## C8H20BNaO4 (P21212, No. 18)
r2SCAN+rVV10 results
nearest neighbours (H–C): 1.09 Å
nearest neighbours (C–O): 1.41 Å
nearest neighbours (B–O): 1.47 Å
nearest neighbours (Na–O): 2.25 Å

## Zr2Rh (Pnma)
r²SCAN results
nearest neighbours (Zr–Rh): 2.62 Å

## YMn6Ge6 (Immm, No. 71)
r²SCAN results
nearest neighbours (Ge–Ge): 2.50 Å
nearest neighbours (Mn–Ge): 2.50 Å
nearest neighbours (Y–Ge): 2.82 Å

## Sr6RuIr2O12 (C2/m, No. 12)
r²SCAN results
nearest neighbours (Ru–O): 1.93 Å
nearest neighbours (Ir–O): 1.95 Å
nearest neighbours (Sr–O): 2.42 Å

## HfRhIn (Cmcm, No. 63)
r²SCAN results
nearest neighbours (Hf–Rh): 2.77 Å
nearest neighbours (In–In): 2.81 Å

## Na2BeGe2O6 (Fdd2)
r²SCAN results
nearest neighbours (Be–O): 1.63 Å
nearest neighbours (Ge–O): 1.72 Å
nearest neighbours (Na–O): 2.25 Å

## W2Rh3Ir3 (Amm2, No. 38)
r²SCAN results
nearest neighbours (Ir–Ir): 2.69 Å
nearest neighbours (W–Rh): 2.69 Å

## MnRh2Al3 (P4/mmm)
r²SCAN results
nearest neighbours (Rh–Al): 2.57 Å
nearest neighbours (Mn–Al): 2.63 Å

## Nb3WMo4 (P4/mmm)
r²SCAN results
nearest neighbours (Nb–Mo): 2.76 Å
nearest neighbours (W–Mo): 2.76 Å

## RuRh2Pt (R-3m, No. 166)
r²SCAN results
nearest neighbours (Ru–Rh): 2.64 Å
nearest neighbours (Pt–Pt): 2.70 Å

## CuMnIrS4 (Imma)
r²SCAN results
nearest neighbours (Cu–S): 2.27 Å
nearest neighbours (Ir–S): 2.37 Å
nearest neighbours (Mn–S): 2.38 Å

## CsRbPuO3 (C2/c)
r2SCAN+U results
nearest neighbours (Pu–O): 2.06 Å
nearest neighbours (Cs–O): 2.84 Å
nearest neighbours (Rb–O): 3.08 Å

## K3AgNi2F9 (C2/m, No. 12)
r2SCAN+U results
nearest neighbours (Ni–F): 1.95 Å
nearest neighbours (Ag–F): 2.11 Å
nearest neighbours (K–F): 2.81 Å

## Rb3PmSm2S6 (C2/m, No. 12)
r2SCAN+rVV10 results
nearest neighbours (Sm–S): 2.82 Å
nearest neighbours (Pm–S): 2.84 Å
nearest neighbours (Rb–S): 3.31 Å

## Zr3Ti2Sb3 (P63/mcm, No. 193)
r²SCAN results
nearest neighbours (Ti–Ti): 2.79 Å
nearest neighbours (Zr–Sb): 2.87 Å

## Pd5Sn2 (Ibam)
r²SCAN results
nearest neighbours (Pd–Sn): 2.67 Å